Within SevenNet-0 (machine-learned potential), the (110) surface of Ti3Fe2Ga [P4/mmm] (8.2 Å film) is found to have a γ_surf of 1.68 J/m2.

Within DFT (LDA), a F dopant on an O site (3-fold site) in grattarolaite (Fe3PO7) (with 14.3% fluorine) (remark: not the ground state) is found to have a total spin moment ms of the cell of 14 μ_B and a maximum site-projected spin moment of 4.046 μ_B.

Within DFT (PBEsol), a neutral Ti antisite on the Si site (next to 4 Mo, 2 Si and 4 Ti) in monoclinic Mo4Ti2Si5 [No. 15] (44-atom supercell) (remark: doubtful: it relaxed to a cell whose proportions differ from the given one's by over 8%) is found to have an electronic DOS in a window of about ±0.4 eV centered on the Fermi energy of 0.639 states/eV per atom.

the orthorhombic Al2AuMg8(001) surface [No. 71] (21.4 Å thin film) was studied in DFT (r2SCAN), where its electronic DOS in a window of about ±0.2 eV centered on the Fermi energy equals 0.362 states/eV per atom.

Within DFT (r2SCAN), monoclinic AlGa3N2P2 [No. 8] is found to have an electronic DOS in a window of about ±0.4 eV centered on the Fermi energy of 0.063 states/eV per atom.

monoclinic AgNa3Ra2Si2S8 [No. 3] was studied in DFT (PBEsol), where its onset of the high-absorption region (α ≥ 10/μm) equals 3.631 eV, its reflectivity at 589 nm equals 18.07 %, its index of refraction at 589 nm equals 2.479, its absorption index k at 589 nm equals 0.000, its index of refraction at 193 nm equals 2.285 and its absorption index k at 193 nm equals 1.753.

Within DFT (r2SCAN), a La dopant on a Sr site in monoclinic AgWSr2O6 [No. 12] (1-in-6 replacement) is found to have an a-axis length of 10.20 angstrom, a length of lattice vector b of 5.645 angstrom, a length of lattice vector c of 5.708 angstrom, an avg. dopant–NN distance (7 neighbors) of 2.516 angstrom and a lattice volume change on a per-atom basis of 1.590 %.

rhombohedral VTi3Te8 [No. 166] was studied in PET-OMat-S (machine-learned potential) (remark: doubtful: it includes the strain energy of another functional's geometry), where its formation energy per atom equals -0.60 eV/atom.

the tetragonal ZnCuMg4(100) surface [No. 97] (9.8 Å thin film) was studied in DFT (r2SCAN), where its mean nearest-neighbour (NN) spacing equals 2.674 angstrom, its geometric slab thickness excluding atomic radii equals 8.517 angstrom and its shortest nearest-neighbor distance equals 2.576 angstrom.

the monoclinic In2CuSb2(001) surface [No. 14] (8.4 Å thin film) was studied in DFT (r2SCAN), where its WF equals 4.15 eV.

the monoclinic LuSeO3F(010) surface [No. 11] (10.3 Å thin film) was studied in r2SCAN+D4, where its VBM depth below vacuum equals 6.96 eV.

Within PET-MAD-S 1.6 (machine-learned potential), the orthorhombic SnAg2S2Se(100) surface [No. 36] (18.3 Å thin film) is found to have a γ_surf of 0.18 J/m2.